Formula  Space group  Case  Functional  Remark  Result
monoclinic LiLa2RuO6  C2/m, monoclinic  (001) biaxial strain, ε = -1.2%  DFT (r2SCAN)  -  magnetic moment 0.30 Bohr magnetons per atom
Au2CdGeS3Te  Cm  -  hybrid DFT (HSE06)  -  formation enthalpy -0.23 eV/atom
trigonal MgZn2Se2Te  P3m1, trigonal  -  DFT (r2SCAN)  -  electron effective mass 0.14 m_e
cubic TiCu5  F-43m, cubic  +1% [110] uniaxial strain  HISS  -  electronic density of states near the Fermi level (within about 0.2 eV) 0.452 states/eV per atom; strain energy per atom 0.696 meV per atom; σ (uniaxial, tension positive) 1.735 GPa
orthorhombic Al4NP2As  Pmm2, orthorhombic  -  mBEEF  -  V/N 17.8 A^3/atom
wurtzite ZnPo  -  -  DFT-PBEsol  without LO-TO splitting  highest phonon wavenumber at q = 0 (without LO–TO splitting) 163 cm⁻¹
trigonal NaCrSe2  P-3m1, trigonal  -  DFT (LDA)  -  lowest zone-center optical phonon frequency (negative if imaginary) 129.5 cm⁻¹
ζ′-Au5Sn  -  -  SCAN  -  electronic density of states near the Fermi level (within about 0.2 eV) 0.273 states/eV per atom